Simulation summary

Formula	Space group	System	Method	Result
barium mercury tin sulfide (BaHgSnS4)	Ama2	-	HSE06	formation energy -1.00 eV atom⁻¹
In2GeTe	I-42d	gap: own, wavelength: 589, thickness: 500	r2SCAN with independent particles and r2SCANh's gap, at long wavelengths	long-wavelength refractive index (IPA) 3.531; long-wavelength birefringence in the independent-particle approximation 0.015
Ta2GaC MAX phase	-	-	r2SCAN, quasi-harmonic to first order	average linear CTE at 300 K (r2SCAN) 6.8 ×10⁻⁶ K⁻¹; average linear thermal expansion coefficient from 300 to 1000 K calculated with r2SCAN 7.66 ×10⁻⁶ K⁻¹; average Grüneisen parameter at 300 K (r2SCAN) 1.71; constant-volume thermal pressure coefficient at 300 K from the r2SCAN functional 4.22 MPa/K
barium scandium oxide (Ba3Sc2O6)	I4/mmm	-	G0W0@r2SCAN	calculated minimum direct gap minus fundamental gap from G0W0, excluding exciton binding 0.00 eV